Task: estimate the B2GP-PLYP-D3(BJ)//ωB97X-D3(BJ) result for gaseous V(vinyl)4⁻ (triplet, anion of: tetravinylvanadium) (remark: the singlet is spin-contaminated, so the true gap is probably about twice this).
Answer: triplet-to-singlet electronic energy change 0.56 eV